| compound | space group | system | theory | remark | result |
|---|---|---|---|---|---|
| wurtzite AlN | P63mc | Ca on Al's site next to Si on Al's site, charge 0, atom: Si with 4 N at 1.71 to 1.79 Å, part of the defect | r²SCAN ΔSCF | such values missed their lab check; the frozen core may make Si's shifts 10 to 20% too large | Si 2p core-level binding energy shift relative to substitutional Si on the Al site in charge state +1 -0.69 eV; Si 2p BE shift due to initial-state effects, relative to the Si-on-Al defect at q = +1 -0.70 eV; final-state contribution to the Si 2p core-level shift relative to Si on the Al site in charge state +1 0.01 eV |
| m-zirconium dioxide | - | Ga-F pair (GaZr–FO), charge +1, spin 1/2, on the O site with 3 Zr at a mean 2.09 Å, about C1 symmetry, nucleus: Ga with 5 O at 1.90 to 2.12 Å, part of the defect, 2.12 Å from the atom with the most spin | PBEsol on HSE06 geometries | a lower, rearranged state exists; the sign means little, as η is near 1 | e²qQ/h for ⁶⁹Ga 19.9 MHz |
| ScAl | Pm-3m | free-standing 0.45 nm diameter [110] nanowire, 4 atoms per repeat, as Al2Sc2 | PBEsol on rescaled r²SCAN geometries | functionals differ widely on its moments | computed bandgap 0.24 eV |
| Al(CH<sub>3</sub>CH(CH<sub>2</sub>)CH<sub>3</sub>)3Cl(ads) on Ni<sub>2</sub>Al<sub>3</sub>(10-11) (Al termination) | - | - | optB88-vdW//rev-vdW-DF2 | the same calculation in rev-vdW-DF2 missed its lab check | ΔE<sub>form</sub> (ref. Al(s), CH<sub>4</sub>(g), HCl(g), H<sub>2</sub>(g)) 3.96 eV |
| Si(OH)<sub>3</sub>-SiH(SiH<sub>3</sub>)<sub>2</sub> (Si cluster model), second transition state of Si-Si bond cleavage by HF<sub>2</sub>⁻ in aqueous solution | - | 3 further explicit waters, etchant at 1 mol/L, associative path; at this point: Si-Si breaks | ωB97M-V/SMD//B3LYP-D4 | - | Wiberg index of the scissile Si–Si bond to the leaving group 0.32; IAO atomic charge at the Si centre 1.86 e; leaving-silicon IAO charge -0.39 e |
| clean, dimerized Si<sub>0.5</sub>Ge<sub>0.5</sub>(100) with p(2x2) dimer buckling | - | N atom (bonded to 2 H and N) of intact adsorbed N2H4, coverage 0.82 per nm² | r²SCAN ΔSCF on r²SCAN+rVV10 geometries | one random arrangement of the alloy; less sure, as electrons probably drifted into a level that the hole pulls down | BE(N 1s) relative to E<sub>vac</sub> of the surface prior to adsorption (single-line experimental calibration) 405.45 eV |
| hydrogen interstitial (H_i) in a-In-Ga-Sn-O with In:Ga:Sn = 4:1:1 | - | 155-atom sample no. 5, Fermi level at the conduction band minimum, against ½H2 | HISS | a learned potential made the glass; not checked against measurements; includes a lasting rearrangement of the glass | formation energy of a hydroxyl with two nearby trapped electrons at the most stable site in charge state -1 0.44 eV |
| amorphous In-Ga-Zn oxide (In:Ga:Zn = 1:1:2) | - | O atom (of a hydroxyl; neighbours Ga at 1.85 Å (which has 4 O), Zn at 2.20 Å (4 O), In at 2.22 Å (5 O); H at 1.015 Å; 1.01 Å from the defect) at interstitial H (charge +1; as a hydroxyl; nearest metals Ga at 2.5 Å, In at 2.7 Å, Zn at 2.7 Å, Zn at 2.7 Å and Zn at 2.9 Å) | r²SCAN with a full core hole | such values missed their lab check; a learned potential made the glass | O K-edge absorption onset shift relative to the same atom without the defect 1.90 eV; O K-edge absorption centroid shift relative to the same atom without the defect 1.32 eV |
| a-Al<sub>2</sub>O<sub>3</sub>/a-SiO<sub>2</sub> interface with a nearby oxygen vacancy | - | 6.1 Å into the amorphous SiO2 from interface 1, total charge 0, reaction: among the atoms of Si-Si + a free H atom, a step that forms Si-H | LC-ωPBE | one path at one site in one model; not checked against measurements | energy of reaction (final minus initial state) -3.51 eV |
| fluorine diffusion along the CSL heterointerface of Ru(0001) and Ti-terminated TiN(111) | - | matched at 16:13 surface cells, rotated by 13.9°, TiN strained by 0.3% and 0.3% | RPBE | the same calculation in r2SCAN missed its lab check; an idealized interface | E<sub>seg</sub> relative to the most stable bulk Ru site (negative = bound) -3.23 eV |
| orthorhombic hafnium disilicide | Cmcm | C49 structure, axes c < a < b, in shear on (010) along [001], other stresses relaxed | r²SCAN | - | bond distance r_Hf–Si (bond with the largest elongation, shear strain 17.5%) 3.185 Å; bond distance r_Hf–Si (bond with the largest elongation, shear strain 19.2%) 3.288 Å; bond distance r_Hf–Si (bond with the largest elongation, shear strain 21%) 3.409 Å |
| a Ge dangling bond (backed by two O and one Ge) near the interface of GeO2 on Ge(001) (model 2) | - | 1.1 Å into the amorphous GeO2 from interface 1, total charge 0, reaction: Ge-H → H in one of that atom's back bonds | RPBE | one path at one site in one model; the bonds that change differ from those named; not checked against measurements | energy barrier from the initial state to the transition state 1.36 eV; activation energy for the reverse reaction, E<sub>a</sub>,r 0.72 eV; energy of reaction (final minus initial state) 0.64 eV |
| Ti(CH<sub>3</sub>)/Al<sub>3</sub>Ti(110) (Al termination, Al(CH<sub>3</sub>) precoverage 5.7 nm⁻²) | - | 1.4 nm² cell | rev-vdW-DF2 | the layer has a lower arrangement that the search missed; the search may have missed a lower arrangement of the layer | Bader charge on the adsorbate (net) 0.16 e; Δφ on adsorption -0.23 eV; top harmonic vibrational frequency of the adsorbed species 2984 1/cm |
| amorphous In-Ga mixed oxide with a molar In-to-Ga ratio of 2:1 | - | O atom (bonded to 3 In and 1 Ga at 2.05 to 2.53 Å), defect-free, quenched sample 6 | LAK on r²SCAN geometries | such values missed their lab check; a learned potential made the glass | ¹⁷O quadrupole coupling constant (C_Q) 3.96 MHz |
| the aqueous cleavage of the Zr-O bond of Zr(OH)3-OZr(OH)3 (a cluster model of ZrO2) by H3PO4 | - | 1 further explicit water, etchant at 1 mol/L, a path on which the metal first binds the new group | LC-ωPBE-D3(BJ)/SMD//B3LYP-D4 | this method missed its lab check; in ωB97M-V/SMD it lies below a neighboring minimum, so is no barrier from that side; includes the metal's uptake of water; the metal may hold too few waters; forms with a further bridge, which can be much lower, were left out | ΔG‡(TS1) vs. separated reactants (Zr–O formation, 25 °C) -46.1 kJ/mol |
| otherwise H-saturated Si(001)(2×1) containing rebonded SB steps | - | reaction SiH2CH3* + H* → SiH2* + CH4(g) (elimination from an adsorbed fragment; the group's CH3 leaves with the other site's H) at two neighbouring rebonded atoms at a step's foot (Si-SiH2CH3 and Si-H), 4.73 nm² cell | rev-vdW-DF2//r²SCAN+rVV10 | not checked against measurements; other bonds change too; the path's product lies well above the lowest | energy change of reaction, final state = separated products 1.30 eV; ΔE(ads. products), pre-desorption reaction energy 1.16 eV; desorption energy of the gaseous product 0.15 eV |
| O vacancy in the interfacial region of orthorhombic Hf<sub>0.5</sub>Zr<sub>0.5</sub>O<sub>2</sub>(100) on amorphous Al<sub>2</sub>O<sub>3</sub> | - | 3.9 Å into the amorphous Al2O3 from interface 2, at a site bonded to 3 Al | r²SCAN | one site in one model; a metastable level in HSE06; a nearby site is lower; a lower state of another sort isn't counted; includes a wider rearrangement of the stack; not converged with the cell's size; a lower structure may be missing; the same calculation in HSE06 missed its lab check | position of the +2/+1 level above the valence-band top of orthorhombic Hf<sub>0.5</sub>Zr<sub>0.5</sub>O<sub>2</sub> 4.06 eV |
| Au atom occupying an W site in amorphous Ru<sub>46</sub>W<sub>28</sub>N<sub>26</sub> | - | mean over sites | r²SCAN | not checked against measurements; a learned potential made the glass; only 2 sites gave a value; sites were chosen for an easy hop of the host's atom | migration energy for exchange with a neighbouring W vacancy 1.15 eV |
| α-gallium(III) oxide | R-3c | Sc-for-Ga substitution (ScGa) | HSE06 | a further charge may be stable | only stable charge state 0.00 e |
| wurtzite ZnO | P63mc | Cu on Zn's site next to N on O's site, charge -1, C3v symmetry, local vibrational mode: the 2nd highest of 2, degenerate | RPBE at r²SCAN's lattice | its lab check passed, but had no case like this; may lie within the host's longitudinal optical band | harmonic vibrational frequency 599 1/cm |
| orthorhombic zirconium disilicide | Cmcm | isolated 4.71 nm thick (010) slab, 31 atomic layers, both faces Si-terminated and cut 2.14 Å above the next Zr layer, 300 K, current along [001] | PBEsol on rescaled r²SCAN geometries | not checked against measurements | conductance per unit width in the ballistic limit (Fermi energy shifted by -0.2 eV) 22.2 G₀/nm; conductance per unit width in the ballistic limit (Fermi energy shifted by -0.1 eV) 23.2 G₀/nm; conductance per unit width in the ballistic limit (Fermi energy shifted by +0.1 eV) 23.1 G₀/nm; conductance per unit width in the ballistic limit (Fermi energy shifted by +0.2 eV) 24.8 G₀/nm |
| anatase TiO<sub>2</sub>(001) with a terminal hydroxyl coverage of 4.7 OH/nm² | - | reaction (O)2Ti(NMe2)2* + H2O → (O)2Ti(NMe2)(OH)* + HNMe2 (co-reactant's ligand exchange; following O-H* + Ti(NMe2)4 → O-Ti(NMe2)3* + HNMe2 and then O-H* + O-Ti(NMe2)3* → (O)2Ti(NMe2)2* + HNMe2; the grafted Ti is bonded to two O of the surface), 1.28 nm² cell | transition-state theory on ωB97M-V//r²SCAN+rVV10 | r2SCAN+rVV10 missed its lab check on barriers; other bonds change too; the starting fragment isn't quite the equation's | log k (base 10, s⁻¹) referenced to the adsorbed state, T = 100 °C 1.2; log k (base 10, s⁻¹) referenced to the adsorbed state, T = 200 °C 3.5; log k (base 10, s⁻¹) referenced to the adsorbed state, T = 300 °C 5.0; log k (base 10, s⁻¹) referenced to the adsorbed state, T = 400 °C 6.0 |
| wurtzite gallium nitride | P6<sub>3</sub>mc | O-Mn pair (ON–MnGa), charge +1, spin 2, about Cs symmetry | PBEsol on HSE06 geometries | - | net unpaired spin on all gallium atoms combined 0.13 electrons; net unpaired spin on all manganese atoms combined 3.60 electrons; net unpaired spin on all nitrogen atoms combined 0.18 electrons; net unpaired spin on all oxygen atoms combined 0.09 electrons |
| monoclinic HfO2 | P21/c | Mg on Hf's site next to Ti on Hf's site, charge -1, spin 1/2, about C1 symmetry, nucleus: Hf with 7 O at 2.05 to 2.23 Å, 2.23 Å from the atom with the most spin | PBEsol on HSE06 geometries | this charge is never the stable one; the isotropic part lacks core polarization | A<sub>iso</sub>(¹⁷⁷Hf) -14.2 MHz; ¹⁷⁷Hf dipolar HFC A<sub>dip</sub> (A∥ = A<sub>iso</sub> + 2A_dip) -0.28 MHz |